Simulation summary

formula; case; functional; remark; atomic s spin population ρs in the PAW sphere [electrons]; p-orbital spin population in the atom's PAW sphere [electrons]; on-site d spin population (PAW sphere) [electrons]
am-InGaZnO4; "In atom (neighbours O at 2.08, 2.17, 2.18, 2.19 and 2.22 Å; nearest metal Zn at 2.92 Å; 2.35 Å from the defect) at an O vacancy (charge +1; the missing O was bonded to 2 In, 1 Ga and 1 Zn; nearest metals Ga at 1.7 Å, In at 2.4 Å, Zn at 2.6 Å, In at 2.8 Å and Zn at 3.2 Å)"; LAK on r2SCAN geometries; "a learned potential made the glass; this form is never the stable one in HSE06"; 0.015; 0.014; 0.007